Calculations on an O atom (bonded to 2 Ga and 1 Zn; 3.66 Å from the defect) at interstitial H (charge -1; as a hydroxyl; nearest metals Ga at 2.4 Å, Zn at 2.5 Å, Zn at 2.6 Å, Zn at 2.6 Å and Ga at 2.7 Å) in amorphous gallium-zinc oxide (2:1 Ga:Zn) with HSE06 on r2SCAN geometries (remark: such values missed their lab check; a learned potential made the glass; metals trap two of the electrons; includes a lasting rearrangement of the glass) yield a NQCC C_Q for ¹⁷O of 5.42 MHz.
With DFT-r2SCAN, we obtain for Zn on Zr's site in amorphous Ru50Zr50 (mean over sites) (remark: a learned potential made the glass) a Bader charge on the Zn atom of -0.02 e, a volume assigned to zinc by Bader partitioning of the charge density of 14.9 Å^3, a local magnetic moment of Zn of 0 μ_B and a shortest Zn–X distance (X = any atom) of 2.66 Å.
Calculations on K(i) in tantalum(V) nitride in Cmcm with DFT-HSE06 (remark: a lower state may be missing; this method missed its lab check) yield a maximum stable charge state of 1 e and a lowest stable charge state of 0.00 e.
Calculations on the etch step *InCl + HCl(g) → *InCl-Cl + H (on 1 As) (HCl splitting its H-Cl bond; once the site has reacted with 1 HCl) on adsorbate-free In0.5Ga0.5As(110) (1.46 nm² supercell) with r2SCAN+rVV10 (remark: not checked against measurements; a higher saddle may lie on the way; the alloy is an ordered stand-in; the saddle covers only a later part of the step) yield a forward barrier from the adsorbed state of 0.22 eV and a ΔETS vs. isolated reactants of -0.44 eV.
With DFT-r2SCAN, we obtain for zinc hopping between interstitial positions in hafnium carbide in Fm-3m a zinc Bader net charge in the minimum-energy state of 0.41 e, a magnetic moment of Zn in the lowest-energy state of 0 μ_B, a relaxation volume in the lowest-energy state of 17.7 Å^3, a minimum Zn-C distance in the ground state of 2.03 Å and a minimum Zn-Hf distance in the ground state of 2.32 Å.
Calculations on C(O) in periclase (magnesium oxide) (M_tot = 2 μ_B at q = +2, M_tot = 3 μ_B at q = +1) with DFT-HSE06 (remark: one charge is never the lowest (negative U); the carrier changes its orbital on the way; one vibration describes it poorly; from an extrapolated curve; such barriers missed their lab check, and real ones can be far lower) yield an electron capture barrier Eb (classical, CCD, initial charge state q = +2) of 0.07 eV and an Eb,p (classical, CC diagram, q = +1 before capture) of 0.54 eV.
With harmonic transition-state theory on optB88-vdW//rev-vdW-DF2, we obtain for the reaction CNH* → NH* + C* on Al-terminated D023-ZrAl3(110) (remark: the same calculation in rev-vdW-DF2 missed its lab check on barriers) a log10 of the forward rate constant in s⁻¹ at 200 °C of 8.7, a log10 of the forward rate constant in s⁻¹ at 300 °C of 9.5, a log10 of the forward rate constant in s⁻¹ at 400 °C of 10.1 and a common logarithm of the rate constant of the back reaction in s⁻¹ per site, at 300 °C and unit coverages of -1.5.
Calculations on interstitial O at the Σ5 (310)[001] symmetric tilt grain boundary in fcc Cu (one O atom per 0.20 nm² of boundary, pulled along its normal at 0 K with the lateral lattice held, 40-site bicrystal 3.6 Å across at its narrowest with boundaries 12 Å apart) with DFT-PBEsol (remark: not checked against measurements) yield a relative change in theoretical tensile strength from the clean GB of -28.0 %.
Calculations on the gas-phase ion-pair formation e⁻ + BCl2(NMe2) → BCl2⁻ + NMe2⁺ (rearranged) + e⁻ with PBE0-D3(BJ)//ωB97X-D3(BJ) (remark: not checked against measurements) yield a thermodynamic energy threshold E_thr at 0 K of 9.91 eV.
Calculations on amorphous Al2SiO5 with one added Al atom (defect charge 0, energetically preferred site of each cell, arithmetic mean over cells) with DFT-r2SCAN (remark: a learned potential made the glass; charge or spin leaves the guest in some cells) yield a Bader charge on the Al atom of 2.35 e.
Calculations on Rh on Os's site in OsAl in Pm-3m (rich limits set by the pure elements or spontaneous vacancies, ignoring other compounds) with DFT-r2SCAN (remark: not checked against measurements) yield a Rh impurity formation energy in the Os-rich limit, referenced to bulk Rh of -1.45 eV and a Rh impurity formation energy in the Al-rich limit, referenced to bulk Rh of -2.34 eV.
With HSE06 on r2SCAN geometries, we obtain for an O atom (bonded to 1 In and 2 Ga at 1.89 to 2.12 Å) in amorphous indium-gallium oxide (2:1 In:Ga) (melt-quench model no. 6, without defects) (remark: such values missed their lab check; a learned potential made the glass) a NQCC C_Q for ¹⁷O of 4.90 MHz.
With rev-vdW-DF2, we obtain for the decomposition of adsorbed MoF5 to adsorbed MoF4 and adsorbed F on silicon-terminated tetragonal MoSi2(112) with 16.9 extra silicon atoms preadsorbed per square nanometer (1.24 nm² surface supercell) (remark: this method missed its lab check on clean surfaces' barriers; the layer has a lower arrangement that the search missed; the surface itself rearranges; counts from the reactant's rearranged layer; no saddle, as the path falls straight to the products) a peak energy of the proposed reaction pathway with respect to the gaseous reactant of -1.89 eV.
Calculations on IM3 for H₂O attack on the Si-O bond of Si(OH)2F-OSi(OH)3 (SiO2 cluster model) in aqueous solution (6 further explicit waters, in pure water, associative path; at this point: adduct) with B3LYP-D4/C-PCM yield a Si–O(leaving group) distance of 1.984 Å.
With DD-r2SCAN, we obtain for interstitial Ni in Cu2O in Pn-3m (in the lowest form on its migration path) (remark: a rival form or path lies close; not checked against measurements) a V_rel (q = 0) of 3.9 Å^3.
Calculations on an O atom (bonded to 2 Ga and 1 Zn; 2.65 Å from the defect) at interstitial H (charge -1; as a hydroxyl; nearest metals Zn at 2.5 Å, Ga at 2.5 Å, Zn at 2.6 Å, Ga at 2.7 Å and Zn at 2.8 Å) in amorphous gallium-zinc oxide (1:2 Ga:Zn) with DFT-r2SCAN (remark: not checked against measurements; a learned potential made the glass; it may ionize in a larger cell; metals trap two of the electrons, and in HSE06 such forms are almost never as stable as charge +1; without the cell's charged background, about 0.2 eV higher per unit of positive charge; with the core hole its sign may differ) yield an initial-state O 1s core-level binding energy shift relative to the O average in the defect-free film of -0.31 eV and a change in the atom's initial-state O 1s binding energy on introducing the defect of -0.61 eV.
With rev-vdW-DF2 with HSE06 band edges, we obtain for a K-on-Zn substitution in zinc blende ZnSe in F-43m (chemical potentials referenced to the elemental phases) (remark: not converged with the cell's size; not checked against measurements) a ΔHf (EF = E_VBM + Eg/2) of 1.37 eV and a thermodynamically stable charge state at EF = E_VBM + Eg/2 of -1 e.
With PBEsol on rescaled r2SCAN geometries, we obtain for interstitial H paired with Mn substituting for Ru in ruthenium in P63/mmc (96-site supercell, pair separation 3.30 Å, 3 common host neighbors, H coordinated by 6 Ru) (remark: not checked against measurements; the functionals find different magnetic states) an E_bind (> 0 attractive, < 0 repulsive) of 0.018 eV.
With ωB97M-V/SMD//B3LYP-D4 with no outer waters, we obtain for [Ga(C2O4)3]³⁻(aq) (octahedral, singlet, ligand bound by 6 carboxyl O; ligand, in any protonation state: oxalate) an IAO partial charge of Ga of 1.29 e and a mean intrinsic atomic orbital charge per oxalate ligand of -1.43 e.
With optB88-vdW//rev-vdW-DF2, we obtain for the dissociation of adsorbed HCHO into adsorbed CH2 and O on the Ir(111) surface precovered with 1.9 MeCp ligands per nm² (1.61 nm² surface supercell) (remark: not checked against measurements; an adsorbed state may be short-lived) a reaction energy with each species adsorbed separately of -0.14 eV.
Calculations on amorphous Al3O3N with one added Ni atom (q = +3, midgap Fermi level, mean over the most stable site in each supercell) with PBEsol on r2SCAN geometries (remark: not checked against measurements; a learned potential made the glass; the glass settled further in some cells) yield an E_sol vs. bulk Ni of 4.31 eV and a solution energy referenced to the isolated Ni atom of -1.15 eV.
Calculations on H3PO4-mediated Al–N bond scission in the AlN model cluster Al(OH)F(H2O)-NHAl(OH)2(H2O) in water (explicit solvation by 3 further H2O, 1 mol dm⁻³ etchant, mechanism in which the metal first coordinates the new ligand) with PBE0-D3(BJ)/SMD//B3LYP-D4 (remark: this method missed its lab check; includes the metal's uptake of water; the metal may hold too few waters; forms with a further bridge, which can be much lower, were left out) yield a relative Gibbs energy of the pre-reactive complex (25 °C, separated reactants as zero) of -23.6 kJ/mol, a G(TS1) − G(separated reactants) for Al–O formation at 25 °C of -8.5 kJ/mol, a ΔG(separated reactants → intermediate) at 25 °C, with the bond still intact and a new ligand other than water on the metal of -68.0 kJ/mol and a G(product complex) − G(separated reactants) at 25 °C of -102.8 kJ/mol.
Calculations on interstitial H near the interface of monoclinic ZrO2(001) on amorphous SiO2 (6.8 Å into the amorphous SiO2 from interface 2, bonded to 1 O at charge +1, bonded to 1 Si at charge -1) with TASK (remark: one site in one model; a metastable level in HSE06; the same calculation in HSE06 missed its lab check) yield a CTL (0/-1) relative to the m-ZrO2 VBM of 3.39 eV.
Calculations on the gas-phase protolysis Mo(CH2CHCH2)Cp(CO)2 + (CH3)3CNH2 → Mo((CH3)3CNH)Cp(CO)2 + CH3CHCH2 with transition-state theory with Eckart tunneling on ωB97M-V//ωB97X-D3(BJ) (remark: this method missed its lab check on rates) yield a log₁₀ of the second-order rate constant (cm³ molecule⁻¹ s⁻¹) in the infinite-pressure limit at 100 °C of -34.0, a log₁₀ of the second-order rate constant (cm³ molecule⁻¹ s⁻¹) in the infinite-pressure limit at 200 °C of -30.2, a log₁₀ of the second-order rate constant (cm³ molecule⁻¹ s⁻¹) in the infinite-pressure limit at 300 °C of -27.6 and a log₁₀ of the second-order rate constant (cm³ molecule⁻¹ s⁻¹) in the infinite-pressure limit at 400 °C of -25.8.
With PBEsol ΔSCF on r2SCAN geometries, we obtain for the Sr(Hf)-La(Zr) associate in ordered Hf0.5Zr0.5O2 in Pc (polar orthorhombic phase, Hf and Zr in alternate (001) planes, charge -1, atom: O with 1 O at 1.49 Å, 1 Hf at 2.10 Å, 1 Sr at 2.40 Å, 1 La at 2.53 Å and 1 Zr at 2.56 Å, 2.4 Å from the defect) (remark: such values missed their lab check; less sure, as charge may have moved towards the hole) an oxygen 1s core-electron binding energy minus its value at the same site in the defect-free lattice of 2.42 eV and an O 1s core-level binding energy shift relative to the average over O sites in the perfect crystal of 2.19 eV.
With DFT-r2SCAN, we obtain for an O atom (of a hydroxyl; neighbours In at 2.10 Å (which has 6 O), In at 2.26 Å (6 O), In at 2.32 Å (5 O); H at 0.975 Å; 0.98 Å from the defect) at two interstitial H from a split H2 (charge 0; as one H on metal and a hydroxyl; the metals nearest to either H are In at 1.9 Å, In at 2.0 Å, In at 2.5 Å, In at 2.6 Å and In at 2.7 Å) in amorphous oxide with a metal composition of In:Ga:Zn = 10:1:1 (remark: not checked against measurements; a learned potential made the glass; with the core hole its sign may differ) an initial-state O 1s core-level binding energy shift relative to the O average in the defect-free film of 0.93 eV and a change in the atom's initial-state O 1s binding energy on introducing the defect of 1.91 eV.
With transition-state theory with Eckart tunneling on ωB97M-V//ωB97X-D3(BJ), we obtain for the gas-phase ligand exchange MoH2Cp2 + Al(N(CH3)2)3 → MoH(N(CH3)2)Cp2 + AlH(N(CH3)2)2 (remark: not checked against measurements) a log₁₀ of the second-order rate constant (cm³ molecule⁻¹ s⁻¹) in the infinite-pressure limit at 100 °C of -31.2, a log₁₀ of the second-order rate constant (cm³ molecule⁻¹ s⁻¹) in the infinite-pressure limit at 200 °C of -28.2, a log₁₀ of the second-order rate constant (cm³ molecule⁻¹ s⁻¹) in the infinite-pressure limit at 300 °C of -26.1 and a log₁₀ of the second-order rate constant (cm³ molecule⁻¹ s⁻¹) in the infinite-pressure limit at 400 °C of -24.7.
Calculations on a Ga atom (bonded to 4 O; 3.94 Å from the defect) at an O vacancy with one H 3.5 Å away (charge -1; as H on metal; the missing O was bonded to 1 In and 2 Ga; the metals nearest to the vacant site are In at 1.5 Å, Ga at 1.7 Å, In at 2.6 Å, Ga at 2.9 Å and Ga at 3.2 Å) in amorphous oxide with a metal composition of In:Ga:Zn = 1:2:1 with LAK on r2SCAN geometries (remark: such values missed their lab check; a learned potential made the glass; metals trap two of the electrons, and in HSE06 such forms are almost never as stable as charge +1) yield a C_Q(⁷¹Ga) of 22.1 MHz.
Calculations on the F(i)-Mn(Ga) associate in wurtzite gallium nitride (charge +2, spin 1/2, about Cs symmetry, nucleus: Ga with 4 N at 1.93 to 2.00 Å, 3.21 Å from the atom with the most spin, mean of 2 alike) with DD-PBE0 on HSE06 geometries (remark: may be spin-contaminated) yield a ⁶⁹Ga quadrupole coupling constant of 19.6 MHz and a spin density integrated over the atom's Voronoi cell of 0.004 electrons.
Calculations on Os(In) in bixbyite indium oxide (6-fold O-coordinated In site, mean distance 2.18 Å, total magnetic moment 2 μB for q = +3 and 3 μB for q = +2, metastable configuration for q = +3) with DFT-r2SCAN (remark: one charge would lose its carrier to a band; from an extrapolated curve; such values missed their lab check) yield an E_rel (q = +3, from the q = +2 geometry) of 0.58 eV and a Huang–Rhys S of the final charge state +3 after a vertical transition at the geometry of charge state +2 of 13.
With HSE06 ΔSCF on r2SCAN+rVV10 geometries, we obtain for an F atom (bonded to N; one of 3 alike) of intact adsorbed NF3 on hydroxyl-covered monoclinic ZrO2(-111) with a bridging OH density of 4.5 × 10¹⁴ cm⁻² (θ = 0.75 nm⁻²) (remark: not checked against measurements; at best metastable, as a reacted form is lower; less sure, as electrons probably drifted into a level that the hole pulls down) a F 1s core-electron binding energy shift (ΔCEBE) relative to F bound to N in an isolated NF3 molecule of -1.29 eV.
With HSE06 ΔSCF on r2SCAN+rVV10 geometries, we obtain for an O atom (in CHO2; bonded to C, and to Hf of the surface) of reacted HCOOH (split into CHO2 (on Hf) and H (on N)) on aminated m-HfO2(001) (3.8 μ-NH2 nm⁻², 3.8 μ-OH nm⁻²) (θ = 0.95 nm⁻²) (remark: its lab check passed, but had no case like this; the surface is metastable, as it has a lower form; other products may be lower) an O 1s BE (vs. E_vac of the adsorbate-free surface, one-point calibration to experiment) of 537.08 eV and an O 1s BE shift from the substrate signal of 2.39 eV.